YTaO4 (yttrium tantalum oxide) (I41/a), pressurized to 20 GPa by r2SCAN (remark: doubtful) → mh* (harmonic average over directions) 1.639 m_e
C4H9N7 (P21/m), at 4 GPa by PBEsol+D3 (remark: doubtful) → mh* (harmonic average over directions) 7.135 m_e
Sr4MgZnSb4 (strontium magnesium zinc antimonide) (Cm), -1.5% (001) biaxial strain by PBEsol → mh* (harmonic average over directions) 0.248 m_e, E_strain 2.966 meV atom⁻¹, mean in-plane stress σ∥ (positive = tensile) -0.972 GPa
C6Al2Cl10N2Se4 (P-1) by HSE06+D3(BJ) (remark: doubtful) → mh* (harmonic average over directions) 4.020 m_e
Ba3As2S8 (P-3m1), -1.5% (0001) biaxial strain by mBJ → mh* (harmonic average over directions) 0.844 m_e, median photon energy hν for optical transitions 6.914 eV
LaAlS3 (lanthanum aluminum sulfide) (R-3c) by r2SCAN → mh* (harmonic average over directions) 0.495 m_e
palmierite-type Sr3V2O8 by r2SCAN (remark: doubtful) → mh* (harmonic average over directions) 2.172 m_e
Hf2ZrTiO8 (C2/m), +1% biaxial strain in the (001) plane by GAM → mh* (harmonic average over directions) 2.307 m_e
IrTeBr (R3m) by LDA → mh* (harmonic average over directions) 0.916 m_e
MgGa2Se4 (magnesium gallium selenide) (P-42m) by MS-B86bl (remark: doubtful) → mh* (harmonic average over directions) 0.874 m_e
PbCuSeF (P4/nmm) by r2SCAN+D3(BJ) → mh* (harmonic average over directions) 0.919 m_e
Sr2LiAuO4 (strontium lithium gold oxide) (P4/mmm) by HSE06 (remark: doubtful: two programs disagree under PBEsol) → mh* (harmonic average over directions) 1.336 m_e
C12H12F4CuN2 (P-1) by HSE06+D3(BJ) (remark: doubtful) → mh* (harmonic average over directions) 1.449 m_e
Hf4Ni4TlInSb2 (I-4) by PBEsol → mh* (harmonic average over directions) 0.551 m_e
C22H24S2 (P-1), pressurized to 1 GPa by HSE06+D3 (remark: doubtful) → mh* (harmonic average over directions) 2.754 m_e
ilmenite LiNbO3 by PBEsol → mh* (harmonic average over directions) 1.714 m_e
Ba2ZrPbO6 (barium zirconium lead oxide) (P4/mmm) by PBEsol (remark: doubtful) → mh* (harmonic average over directions) 1.023 m_e
Na2SiMoN4 (I-4), fixed Na2GeMoN4 cell by LDA → mh* (harmonic average over directions) 1.759 m_e
YLuSc2O6 (P-3m1) by HLE16 (remark: doubtful) → mh* (harmonic average over directions) 1.046 m_e
BaAs2O6 (C2/c), +1.5% uniaxial strain along [001] by r2SCAN (remark: doubtful) → mh* (harmonic average over directions) 2.052 m_e
CsNa2NbO4 (cesium sodium niobium oxide) (I-42m) by HSE06 (remark: doubtful) → mh* (harmonic average over directions) 2.351 m_e
Li2TaNbO6 (lithium tantalum niobium oxide) (Imm2) by r2SCAN → mh* (harmonic average over directions) 1.639 m_e
Ba5Hf4O13 (barium hafnium oxide) (I4/mmm), +2% [001] uniaxial strain, lateral dimensions fixed by r2SCAN → mh* (harmonic average over directions) 1.618 m_e, E_strain 4.371 meV atom⁻¹, uniaxial stress σ (positive in tension) 4.733 GPa
Sr2AgAuO4 (C2/m) by LDA → mh* (harmonic average over directions) 0.711 m_e
Pb3ZrTiSnO9 (Cm), -1.5% (010) biaxial strain by mBJ → mh* (harmonic average over directions) 0.789 m_e
Mg2Cd2Se3Te (C2) by mTASK → mh* (harmonic average over directions) 0.541 m_e
CaCu2S2 (calcium copper sulfide) (P-3m1) by r2SCAN → mh* (harmonic average over directions) 0.480 m_e
SiGe11 (C222) by r2SCAN → mh* (harmonic average over directions) 0.069 m_e
Rb5AuO2Se (P4/mmm) by SCAN+rVV10 (remark: doubtful) → mh* (harmonic average over directions) 2.106 m_e
ordered In0.25Sc0.75N (Imm2) by LDA → mh* (harmonic average over directions) 0.476 m_e
CdInGaGeN4 (I-4), -2% uniaxial strain along [100] by MS0 → mh* (harmonic average over directions) 0.247 m_e, E_strain 2.219 meV atom⁻¹, uniaxial stress σ (positive in tension) -2.522 GPa
calcite-type FeBO3 (R-3c) by PBEsol → mh* (harmonic average over directions) 0.860 m_e, largest on-site spin moment 3.806 μB; vs expt.: ordered moment 4.7 μB (for Fe, 77 K)